{"compound": "OsCa2O6", "space_group": "No. 147", "method": "EV93", "remark": "doubtful", "one-third of the trace of the high-frequency dielectric tensor": 7.572, "n_avg (long-wavelength limit, mean over directions)": 2.752}
{"compound": "MgSiS3", "space_group": "No. 148", "method": "DFT (r2SCAN)", "one-third of the trace of the high-frequency dielectric tensor": 6.488, "n_avg (long-wavelength limit, mean over directions)": 2.547}
{"compound": "AlHgZnKS4", "space_group": "No. 5", "method": "DFT (r2SCAN)", "one-third of the trace of the high-frequency dielectric tensor": 5.080, "n_avg (long-wavelength limit, mean over directions)": 2.254}
{"compound": "ordered Ba2BO3Br0.5Cl0.5", "space_group": "No. 156", "method": "DFT (PBEsol)", "one-third of the trace of the high-frequency dielectric tensor": 3.280, "n_avg (long-wavelength limit, mean over directions)": 1.811, "double refraction (ne − no)": -0.055}